compound & symmetry & theory & mean bond length between the Pt site and its 10 nearest neighbours [Å] \\
\hline
Mg$_{2}$Pt & C2/c & r²SCAN & 2.827 \\